enol tautomer of hexafluoroacetylacetone adsorbed on a bare palladium (111) surface, not dissociated, surface concentration 0.95E14 cm-2; r2SCAN+rVV10; Bader charge on the adsorbate (net, positive for electron loss): -0.52 e; ΔWF on adsorption: 0.11 eV
(001) facet of CuCl2, reaction Cu* + 2 Cl* + iPrOH(g) → Cu vacancy + CuCl(OiPr)(g) + HCl(g) at a top Cu atom (originally bonded to 4 Cl), cell area 1.67 nm²; r2SCAN+rVV10 (remark: this method missed its lab check on which materials etch; a lower magnetic state may exist); overall reaction energy, normalized per atom removed: 4.04 eV
Sn interstitial in a-TiO2, most stable site in each amorphous cell, cell-averaged; DFT-r2SCAN (remark: not checked against measurements; a learned potential made the glass; a charge between them is left out, as it didn't stay on the guest); trap level Et − Ev (+4/+2): 2.37 eV
reaction of H3PO4 with Si(OH)2F–OSi(OH)3 (model compound for SiO2) that cleaves the Si–O linkage in aqueous solution, no extra explicit H2O, [etchant] = 1 M, associative mechanism; ωB97M-V/SMD//B3LYP-D4 (remark: this method missed its lab check); electronic energy of the reactant complex relative to the isolated reactants: -66.5 kJ mol⁻¹; ΔE‡_el (separated reactants → TS1, Si-O bond formation): -41.5 kJ mol⁻¹; electronic energy of the first intermediate (adduct) relative to the separated reactants: -42.5 kJ mol⁻¹; electronic energy of the hydrogen-transfer transition state (TS2) referenced to the infinitely separated reactants: 1.4 kJ mol⁻¹; electronic energy of the adduct intermediate IM2 with respect to the separated reactants: -13.1 kJ mol⁻¹; electronic energy of TS3 (Si-O bond cleavage) relative to the separated reactants: -10.5 kJ mol⁻¹
monoclinic hafnia, Rh dopant on a Hf site, charge +1, spin 1, about C1 symmetry, nucleus: O with 1 Rh at 2.09 Å and 3 Hf at 2.17 to 2.30 Å, 2.09 Å from the atom with the most spin; DD-PBE0 on HSE06 geometries; ¹⁷O isotropic hyperfine coupling constant: -2.47 MHz; ¹⁷O dipolar hyperfine coupling T (A∥ = a_iso + 2T): -2.68 MHz; CQ(¹⁷O): -4.37 MHz; Voronoi atomic spin population ρ: 0.019 electrons
am-SiO2 with a surface OH concentration of 4.1 per nm², surface O atom (bonded to H and Si, and to Ru of the adsorbate; donating an H bond to O; 1.6 Å below the adsorbate-free surface's top heavy atom) beside the adsorbed product of the step O-H* + O-Ru(EtCp)* → (O)2Ru* + EtCpH (earlier: Ru(EtCp)(dmpd) binds at O-H and loses dmpd as Hdmpd; dmpd = 2,4-dimethylpentadienyl), coverage 0.69 × 10¹⁴ cm⁻²; PBEsol ΔSCF on r2SCAN+rVV10 geometries (remark: its lab check passed, but had no case like this; one small patch, and a learned potential made the glass; the surface is metastable, as it has a lower form; the product may have lower forms); EB(O 1s) (adsorbate-free surface E_vac = 0, calibrated to one experimental line): 538.31 eV; O 1s core-level shift with respect to the substrate line: 0.15 eV
the reaction Rh(acac)(cod)* → Rh(cod)* + acac* on Rh(211) precovered with 11.2 H per nm², 1.78 nm² cell, acac: acetylacetonate, cod: 1,5-cyclooctadiene; rev-vdW-DF2 (remark: this method missed its lab check on clean surfaces' barriers; only an estimate, as no saddle converged); Ea from the adsorbed reactant: 0.29 eV
α-aluminum oxide, Be dopant on an Al site, charge 0, spin 1/2, about C1 symmetry, nucleus: Al with 6 O at 1.82 to 1.97 Å, 1.87 Å from the atom with the most spin; DFT-HSE06 (remark: the isotropic part lacks core polarization); principal ²⁷Al hyperfine coupling of smallest magnitude: -22.8 MHz; principal ²⁷Al hyperfine coupling of second-largest magnitude: -25.9 MHz; principal ²⁷Al hyperfine coupling of largest magnitude: -26.7 MHz
gaseous Ru(cod)(CO), name: carbonyl(1,5-cyclooctadiene)ruthenium; G0W0@ωB97X-D3(BJ)//ωB97X-D3(BJ) (remark: not checked against measurements); negative of the energy of occupied level 25 relative to vacuum, counted from the highest, degenerate levels grouped: 25.7 eV; negative of the energy of occupied level 26 relative to vacuum, counted from the highest, degenerate levels grouped: 33.6 eV
Cl interstitial in an amorphous Ga-Zn mixed oxide (Ga:Zn = 1:1 by moles of metal), site average; HSE06 (relaxed in HSE06) + transition-state theory with r2SCAN prefactors (remark: a learned potential made the glass; not checked against measurements; a lower hop is often missed; one hop doesn't show how mobile it is); log10 of the Cl jump frequency per second via the lowest-barrier path, q = -1, at 100 °C: -5.5; log10 of the Cl jump frequency per second via the lowest-barrier path, q = -1, at 250 °C: -0.3; log10 of the Cl jump frequency per second via the lowest-barrier path, q = -1, at 400 °C: 2.6
gas-phase dissociation LaCl3(py)⁺ → LaCl3 + pyridine⁺, py: pyridine; ωB97M-V//ωB97X-D3(BJ) (remark: not checked against measurements); D(0 K): 1.10 eV
Ge(100)-(2×1), with one SH and one H on each dimer, and every SH on the same side of the row, band of the torsion of SH bonded to Ge (one mode per cell) at the reacting site before the step S-H* + HfCl4 → S-HfCl3* + HCl, 1.3 nm² cell; DFT-PBEsol (remark: not checked against measurements; rough, from few k-points); in-plane IR intensity per cell (x + y): 3.2 km/mol